{"compound": "KCoCl₃", "space_group": "P6₃/mmc, hexagonal", "method": "DFT (PBEsol)", "net moment [μB per atom]": 0.60}
{"compound": "U₂OsAl₃", "space_group": "P6₃/mmc, hexagonal", "method": "PBEsol+SOC", "net moment [μB per atom]": 0.59}
{"compound": "Mn2PtNi3", "space_group": "P2/m", "method": "optPBE-vdW", "net moment [μB per atom]": 1.44}
{"compound": "Co2AgAl3", "space_group": "P4/mmm", "system": "(110) surface, 4.0 Å film", "method": "DFT (PBEsol)", "net moment [μB per atom]": 0.21}
{"compound": "WCo5", "space_group": "Pm", "method": "r2SCAN meta-GGA", "net moment [μB per atom]": 1.25}
{"compound": "CrPd8", "space_group": "I4/mmm", "system": "(100) surface, 8.2 Å film", "method": "DFT (PBEsol)", "remark": "not the ground state", "net moment [μB per atom]": 0.29}
{"compound": "Cs₂LiCrBr₆", "space_group": "P-3m1, trigonal", "system": "(11-20) surface, 11.2-Å-thick slab", "method": "BLYP", "net moment [μB per atom]": 0.30}
{"compound": "Fe₂Pd₃Ni", "system": "slab cut parallel to the (100) plane, thickness ≈ 12 Å, indexed as {112} in the underlying tetragonal cell, Co substituted for the outermost Fe", "method": "BLYP", "net moment [μB per atom]": 1.19}
{"compound": "LiFeSn₂O₆", "space_group": "R3, rhombohedral", "method": "DFT (PBEsol)", "net moment [μB per atom]": 0.50}
{"compound": "L12 MnNi₃", "space_group": "Pm-3m, cubic", "system": "(3 1 1) surface, 4.2-Å-thick slab", "method": "r2SCAN meta-GGA", "net moment [μB per atom]": 1.56}
{"compound": "MgSc₃Fe₂", "space_group": "P4/mmm, tetragonal", "system": "(1 1 0) surface, 11.0-Å-thick slab", "method": "HSE06 hybrid DFT", "net moment [μB per atom]": 0.61}
{"compound": "MnHgSe₂", "space_group": "R-3m, rhombohedral", "system": "(11-20) surface, 10.0-Å-thick slab", "method": "HSE06 hybrid DFT", "net moment [μB per atom]": 0.80}